Ag diffusion along the Σ17 (410)[001] symmetric tilt grain boundary in fcc Cu was studied in PBEsol (remark: the same calculation in r2SCAN missed its lab check; may depend on the cell's width), where its Ag interstitial/interstitialcy migration energy, [001] direction equals 1.11 eV and its Ag interstitial/interstitialcy migration energy, [1-40] direction equals 2.04 eV.